gaseous PO2Cl, name: chlorodioxophosphorus | G0W0@ωB97X-D3(BJ)//ωB97X-D3(BJ) | E$_{B}$ of occupied level 7 (numbered from the HOMO, degenerate levels grouped): 16.0 eV | E$_{B}$ of occupied level 8 (numbered from the HOMO, degenerate levels grouped): 16.6 eV | E$_{B}$ of occupied level 9 (numbered from the HOMO, degenerate levels grouped): 19.3 eV
gas-phase formation of BF$_{3}$ and HBr from BBrF$_{2}$ and HF by protonolysis | ωB97M-V//ωB97X-D3(BJ) | Eckart tunneling correction factor for the highest transition state at 100 °C: 1.7 | Eckart tunneling correction factor for the highest transition state at 200 °C: 1.4 | Eckart tunneling correction factor for the highest transition state at 300 °C: 1.3 | Eckart tunneling correction factor for the highest transition state at 400 °C: 1.2
lone Ag adatom on an octahedrally coordinated (1T) SnS$_{2}$ monolayer | r2SCAN+rVV10 (remark: may depend on the cell and k-mesh) | nearest S neighbor distance in the transition-state geometry of the most favorable hop: 2.48 Å | elevation above the unadsorbed surface's outermost atom at the activated state of the easiest hop: 1.59 Å | Bader charge at the transition state for the most favourable hop: 0.54 e | adatom spin moment magnitude (Hirshfeld) at the lowest-barrier hopping saddle point: 0.00 Bohr magnetons
HfO$_{2}$ (amorphous) contacted on both sides by Ti$_{3}$AlC(001), C atom (bonded to 6 Ti at 2.07 to 2.12 Å; 2.9 Å from the defect's centre; 2.0 Å into the electrode from the electrode's outer plane) at interstitial H (4.0 Å into the electrode from the electrode's outer plane) in a stack | r2SCAN ΔSCF (remark: atoms' shifts narrowly missed their lab check; one small model of the interface; the stack's own moments are left out) | C 1s CLS vs. the same atom with the defect absent: 0.03 eV
m-HfO$_{2}$, Nb substituting for Hf paired with Si substituting for Hf, net spin 1 μB at charge 0 and 2 μB at charge -1, in a metastable form at charge 0 | DFT-HSE06 (remark: the host also self-traps holes; such energies were too low in their lab check) | classical (Franck-Condon) emission energy for radiative hole capture at charge -1: 3.45 eV | optical ionization energy (vertical) for hole detrapping from charge 0: 5.22 eV
amorphous In-Zn mixed oxide with a molar In-to-Zn ratio of 2:1, O atom (bonded to 3 In; 2.63 Å from the defect) at an O vacancy (charge 0; the missing O was bonded to 4 In; nearest metals In at 1.7 Å, In at 2.4 Å, In at 2.5 Å, In at 2.8 Å and Zn at 3.7 Å) | DFT-r2SCAN (remark: not checked against measurements; a learned potential made the glass; includes a lasting rearrangement of the glass; with the core hole its sign may differ) | O 1s binding energy shift without final-state effects, relative to the O average in the defect-free film: 0.20 eV | initial-state O 1s core-level shift (CLS) from the same atom's binding energy in the pristine structure: 0.48 eV
Si-site P near the boundary between SiO$_{2}$ and polar-face 4H-SiC, 2.3 Å into the amorphous SiO2 from interface 2, the C face, (000-1), of 4H-SiC against SiO2, at a site bonded to 1 C + 3 O | DFT-HSE06 (remark: one site in one model) | net spin magnetic moment in charge state 0: 1 Bohr magnetons | nearest-neighbour distance of the P atom (P–O), q = 0: 1.611 Å | partial charge of the phosphorus atom from intrinsic atomic orbitals, charge state 0: 1.32 e | largest atomic Hirshfeld spin population, on C, charge state 0: 0.59 Bohr magnetons
4H-SiC (P6$_{3}$mc, no. 186), B substituting for C paired with vanadium substituting for Si, 4H polytype, charge -1, spin 1/2, on the quasi-cubic site of C and the quasi-cubic site of Si, about Cs symmetry, nucleus: Si with 3 C at 1.90 to 1.92 Å and 1 B at 1.92 Å, 3.21 Å from the atom with the most spin, mean of 2 alike | r2SCAN on HSE06 geometries (remark: a mean over unlike nuclei or directions; sensitive to the k-mesh) | integrated spin magnetization in the atom's Voronoi volume: 0.009 electrons
the reaction Rh(CH2CHCH2)3* + H* → Rh(CH2CHCH2)2* + CH3CHCH2* on Rh(111) | rev-vdW-DF2 (remark: this method puts whole depositions too far uphill) | reaction energy relative to isolated adsorbed species, without coadsorbate interactions: -1.59 eV
amorphous Ga-Zn oxide (Ga:Zn = 1:2), O atom (neighbours Zn at 1.91 Å (which has 4 O), Zn at 1.96 Å (5 O), Zn at 1.99 Å (5 O), Zn at 2.00 Å (5 O)), defect-free, quenched sample 3, 1 eV broadening, energy scale calibrated to ZnO's measured peak | r2SCAN with a full core hole (remark: such values missed their lab check; a learned potential made the glass) | O K-edge absorption onset at a cross section of 0.25 Mb: 532.25 eV | intensity-weighted mean energy of the O K-edge absorption (528–548 eV): 538.98 eV | 1st peak energy in O K-XANES (of 3 peaks): 535.1 eV | hν at the 2nd of 3 O K-edge absorption maxima: 544.3 eV | photon energy at the 3rd of 3 O K-edge absorption maxima: 546.9 eV
periclase (MgO), Sc substituting for Mg paired with H in an interstitial position, charge +1, spin 1/2, about C3v symmetry, nucleus: Mg with 6 O at 2.08 to 2.11 Å, 3.38 Å from the atom with the most spin, mean of 3 alike | DFT-HSE06 (remark: this charge is never the stable one; the isotropic part lacks core polarization) | smallest-magnitude principal value of the ²⁵Mg hyperfine tensor: -0.38 MHz | ²⁵Mg HFC principal component A$_{ii}$ (middle in magnitude): -0.47 MHz | ²⁵Mg principal hyperfine coupling constant of largest magnitude: -1.02 MHz
cuprite (Cu$_{2}$O), H in an interstitial position, charge +1, Cs symmetry, local vibrational mode: the highest of 6 found about its light atoms, mainly a stretch of O-H | PBEsol at r2SCAN's lattice (remark: the structure may be metastable in r2SCAN) | harmonic frequency: 3309 1/cm
Nb2N (P-31m), Ir migration by the vacancy mechanism, on Nb's site, paired with a vacancy of Nb | DFT-r2SCAN (remark: not checked against measurements) | solute–vacancy binding enthalpy at 0 K (positive when the pair is bound): 0.54 eV
Nb4N3 (I4/mmm), interstitial Mg | PBEsol on r2SCAN geometries (remark: not checked against measurements) | solution energy of Mg relative to bulk Mg: 6.78 eV
hydroxylated ($\bar{1}$11) face of monoclinic-phase ZrO$_{2}$ bearing 4.5 bridging OH groups per square nanometer, O atom (in C9H17N2O3Zr; bonded to 2 O) of the adsorbed product of the step O-Zr(C5H5)(NMe2)2* + O3 → O-Zr(C5H5)(NMe2)(NMeCH2-OOOH)* (earlier: ZrCp(NMe2)3 binds at O-H and loses NMe2 as HNMe2), coverage 0.75 per nm² | PBEsol ΔSCF on r2SCAN+rVV10 geometries (remark: not checked against measurements; the product may have lower forms; less sure, as electrons probably drifted into a level that the hole pulls down) | O 1s CLS vs. O bonded to 2 O in gas-phase O$_{3}$: -7.92 eV
reaction Al(C2H5)(Cp)* → Al(C2H5)* + (Cp)* on Al/Cu-terminated θ-CuAl2(101) | harmonic transition-state theory on r2SCAN+rVV10//rev-vdW-DF2 (remark: the same calculation in rev-vdW-DF2 missed its lab check on barriers) | lg(k$_{fwd}$/s⁻¹) at 200 °C: 10.2 | lg(k$_{fwd}$/s⁻¹) at 300 °C: 10.7 | lg(k$_{fwd}$/s⁻¹) at 400 °C: 11.0 | log10 of the site-normalized backward rate constant in s⁻¹ at unit coverages, 300 °C: 8.9